Simulation summary

1. rutile titania (space group P4₂/mnm), Au dopant on a Ti site, net spin moment: 0 μB for charge -1, 1 μB for charge -2: HISS (remark: depends on the cell's size; the host also self-traps holes; a lower state was found; such values missed their lab check) vertical emission energy for radiative capture of a hole by the defect in charge state -2 1.54 eV, vertical absorption energy for exciting a valence band electron to the defect at charge -1 4.02 eV
2. bare In0.5Ga0.5As(110), O atom (bonded to O, and to Ga of the surface) of intact adsorbed O3, coverage 0.69 per nm²: PBEsol ΔSCF on r2SCAN+rVV10 geometries (remark: not checked against measurements; the alloy is an ordered stand-in; at best metastable, as a reacted form is lower; less sure, as electrons probably drifted into a level that the hole pulls down) ΔBE(O 1s) vs. O bonded to O in O₃(g) -6.03 eV
3. MgBr₂ on HfSe₂ in antiparallel stacking halfway between AbC AcB and AbC BaC, stacking listed bottom to top, anions in uppercase, layers strained to a common in-plane lattice constant: r2SCAN+rVV10 (remark: not checked against measurements) ΔE vs. AbC AcB stacking 14.87 meV per unit cell, interlayer spacing d (between the facing atomic planes) 3.367 Å, electrostatic potential offset between vacuum plateaus (top minus bottom) 92.9 mV
4. the reaction SiHCl3* → SiHCl2* + Cl* on Co/Si-terminated CoSi(100) precovered with 3.4 CH2CHCH2 per nm², 1.17 nm² cell: optB88-vdW//rev-vdW-DF2 (remark: the same calculation in rev-vdW-DF2 missed its lab check on clean surfaces' barriers; the layer rearranges into a higher form than its reference, and a lower one may exist; the barrier may be too high, as the path starts above the reactants' lowest state; the barrier may be too low, as DFT didn't follow the whole path) energy barrier for the surface reaction from the adsorbed initial state 0.78 eV, reverse activation barrier from the separately adsorbed products 1.12 eV
5. Mo(PF₃)* → Mo* + PF₃* (β-Mo₂N(001), Mo/N-terminated): optB88-vdW//rev-vdW-DF2 (remark: this method puts whole depositions too far uphill) surface reaction energy ΔE, each adsorbate in its own cell 0.27 eV
6. missing Si atom close to the Si₂N₂O/Si(001) heterointerface, 0.9 Å into the Si from interface 2, at a site bonded to 1 N + 1 O + 2 Si: TASK (remark: one site in one model; one charge is only metastable; its rebonding leaves an atom further out short of a bond; the same calculation in HSE06 missed its lab check) ε(+2/+1) − E_VBM, Si -0.49 eV
7. monoclinic hafnia (space group P2₁/c), F at an interstitial site next to a Lu dopant on a Hf site, charge -2, atom: O with 2 Hf at 2.00 to 2.08 Å, 1 Lu at 2.22 Å, 1 F at 2.31 Å and 1 O at 2.43 Å, 2.2 Å from the defect: r2SCAN ΔSCF (remark: such values missed their lab check) O 1s binding energy shift with respect to the corresponding site in the pristine bulk -1.09 eV, O 1s core-level binding energy shift relative to the average over O sites in the perfect crystal -1.33 eV, initial-state contribution to the O 1s core-level shift relative to the same site in the perfect crystal -1.08 eV, final-state term of the O 1s CLS (referenced to the equivalent site in the defect-free bulk) -0.01 eV
8. aqueous cleavage of the Si-H bond of Si(CH3)3-H (a cluster model of hydrogen-rich SiC or SiCO) by water, pure water, 3 explicit water molecules added, direct reaction, no adduct formed: PBE0-D3(BJ)/SMD//B3LYP-D4 (remark: this method missed its lab check) ΔG‡(25 °C, largest rise from reactants or any earlier minimum) 160.5 kJ/mol, log10 of the per-bond transition state theory rate in s⁻¹ at 25 °C in pure H2O -15.3
9. Cu_Al substitutional defect at the Σ7 (321)[-111] symmetric tilt GB in NiAl (CsCl type), most energetically favourable site, 1 impurity atom per 0.92 nm²: r2SCAN meta-GGA nearest Ni neighbor distance of the Cu solute 2.43 Å, nearest Al neighbor distance of the Cu solute 2.51 Å, Bader charge of the copper solute -0.33 e, site volume of the Cu solute from Voronoi tessellation 11.9 Å³
10. interstitial F in amorphous In-Ga-Zn oxide (In:Ga:Zn = 1:4:1), mean over sites: HSE06 + transition-state theory with r2SCAN prefactors (remark: a learned potential made the glass; not checked against measurements; a lower hop is often missed; one hop doesn't show how mobile it is) log10 of the lowest-barrier hop rate per second, charge -1, F moving to another site, at 100 °C -2.0, log10 of the lowest-barrier hop rate per second, charge -1, F moving to another site, at 250 °C 2.3, log10 of the lowest-barrier hop rate per second, charge -1, F moving to another site, at 400 °C 4.7
11. near-interface C_O in an a-SiO₂/a-InGaZnO₄ stack, 1.2 Å from interface 1 on the amorphous SiO₂ side: HSE06 hybrid DFT (remark: one site in one model; one charge is only metastable; includes a wider rearrangement of the stack; this method missed its lab check) Fermi level above the amorphous InGaZnO₄ VBM at which charge states +2 and +1 have equal formation energy 4.35 eV, Fermi level above the amorphous InGaZnO₄ VBM at which charge states +2 and -1 have equal formation energy 3.09 eV
12. the gas-phase dissociative ionization e⁻ + BMe2(dmae) → BMe2⁺ + dmae + 2 e⁻, dmae: 2-dimethylaminoethoxo: r2SCAN-D4//ωB97X-D3(BJ) (remark: not checked against measurements) thermochemical reaction threshold ΔE(0 K) 11.45 eV